RbNiU₂S₄ (Cmcm) was studied in r2SCAN meta-GGA, where its band centre from the Fermi level (filled shells, U 5f) equals -0.80 eV, its electrons per atom (filled shells, S 3p) equals 4.5 and its band centre from the Fermi level (filled shells, S 3p) equals -4.18 eV.

Cs2KFeF6 (Fm-3m) was studied in r²SCAN+U, where its energy above hull equals 0.0 meV/atom and its density equals 4.26 g/cm³.

Au₄BiSb (Amm2) was studied in r2SCAN meta-GGA, where its interband ε2 (3 eV) equals 13 and its interband ε2 (5 eV) equals 5.6.

Within r²SCAN+U, Fe3B7O14 (Cc) is found to have an energy of formation of -2.39 eV per atom.

Within r²SCAN+U, orthorhombic Li₂NiO₂ is found to have an electrons per atom (filled shells, Ni 3d) of 8.4, a band centre from the valence band top (filled shells, Ni 3d) of -1.84 eV, an electrons per atom (filled shells, O 2p) of 5.3 and a band centre from the valence band top (filled shells, O 2p) of -3.59 eV.

ThNiSiH (P3m1) was studied in r2SCAN meta-GGA, where its mean Bader basin volume (Th) equals 20.8 Å³, its mean Bader basin volume (Ni) equals 14.4 Å³, its mean Bader basin volume (Si) equals 19.9 Å³ and its mean Bader basin volume (H) equals 5.1 Å³.

Within r2SCAN meta-GGA, CuGeF6 (P21/c) is found to have an electron density of states mass of 8.1 m_e, an effective density of conduction states at 300 K of 5.8e+20 per cm³, a distance to the next conduction band of its spin of 0.00 eV, a distance to the conduction bottom of the other spin of 2.82 eV, a hole mass of 13 m_e and a hole density of states mass of 6.9 m_e.

Within r2SCAN meta-GGA, Yb₄Ge₃O₉F₆ (Cmcm) is found to have an energy of formation of -3.09 eV per atom.

Within GW (G₀W₀@r²SCAN), tribarium silicate (I4/mcm) is found to have a calculated least direct gap of 5.75 eV, a quasiparticle weight at valence top of 0.77, a quasiparticle weight at conduction bottom of 0.85, a calculated band gap with spin-orbit coupling of 5.70 eV and a calculated least direct gap with spin-orbit coupling of 5.73 eV.

Within r2SCAN meta-GGA, Tl₂Cu₂PuS₄ (C2/m) is found to have an electron mass (at 9° from the normal to the bc plane) of 2.6 m_e, an electron mass (along b) of 10 m_e and an electron mass (at 9° from c) of 11 m_e.

Rb₃Au₃Bi₂ (R3̄m) was studied in r²SCAN+rVV10, where its electrons per atom (filled shells, Rb 4p) equals 6.0, its band centre from the valence band top (filled shells, Rb 4p) equals -11.93 eV, its electrons per atom (filled shells, Au 5d) equals 9.8, its band centre from the valence band top (filled shells, Au 5d) equals -3.47 eV, its electrons per atom (filled shells, Bi 6s) equals 1.8 and its band centre from the valence band top (filled shells, Bi 6s) equals -10.33 eV.

Within r²SCAN+rVV10, Ba₆PdS₅ (C2/m) is found to have an electron density of states mass of 3.2 m_e, an effective density of conduction states at 300 K of 1.4e+20 per cm³, a distance to the next conduction band of 0.17 eV, a hole mass of 2.1 m_e, a hole density of states mass of 5.5 m_e and an effective density of valence states at 300 K of 3.2e+20 per cm³.

La₂Y₃Au₄ (P2₁/c) was studied in r2SCAN meta-GGA, where its plasma frequency equals 1.85 eV, its rms Fermi velocity equals 1.80 ×10⁵ m/s, its resistivity times mean free path equals 28.3 ×10⁻¹⁶ Ω m², its lowest plasma frequency equals 1.61 eV, its highest plasma frequency equals 2.16 eV and its resistivity times mean free path along best axis equals 21.6 ×10⁻¹⁶ Ω m².

Pb₃HgI₆Br₂ (C2/m) was studied in r²SCAN+rVV10, where its volume equals 40.0 Å³ per atom.

C20H32O2Si4 (P-1) was studied in r²SCAN+rVV10, where its distance to the next valence band equals 0.01 eV.

Within r2SCAN meta-GGA, Y₅TaRu₆ (Immm) is found to have an interband ε2 (3 eV) of 13 and an interband ε2 (5 eV) of 10.